Calculated properties

α-cristobalite SiO2(101) with 4.9 single silanols per nm², reaction O-SiH2(NHtBu)* + HCOOH → O-SiH2(O2CH)* + tBuNH2 (co-reactant's ligand exchange; following O-H* + SiH2(NHtBu)2 → O-SiH2(NHtBu)* + tBuNH2; the grafted Si is bonded to one O of the surface), 1.63 nm² cell | HSE06-D3(BJ)//r²SCAN+rVV10 with a CCSD(T) cluster correction (remark: r2SCAN+rVV10 missed its lab check on barriers; a barrierless path may exist; a higher saddle may lie on the way; a lower path may exist; the by-product is still bonded; the saddle covers only a later part of the step; the saddle covers only part of the step) | reverse barrier height measured from the adsorbed product state 0.03 eV